MoBi23As8Te24 (space group P1), (010) face | r2SCAN+rVV10 | surface energy 0.4 J m-2
wurtzite LiF (space group P63mc), (10-10) surface | r²SCAN | surface energy 0.6 J m-2; vs experiment: LiF (Fm-3m): surface energy 0.34 J/m² (single crystal)
InZn2Cl5 (space group Fd-3m), (311) face | r2SCAN+rVV10 | surface energy 0.2 J m-2
LaLi3As2 (space group Pmn2_1), (100) face | r²SCAN | surface energy 0.7 J m-2
SnBeMg11Si11As24 (space group P1), (22-1) face | r²SCAN | surface energy 0.7 J m-2
Cu6Ge (space group R-3m), (10-11) face | r²SCAN | surface energy 1.5 J m-2
Pa3TlO8 (space group R-3m), (0001) face | r2SCAN+rVV10 (remark: may be polar) | surface energy 1.2 J m-2
lutetium pyrogermanate (space group C2/m), (111) face | r²SCAN | surface energy 1.2 J m-2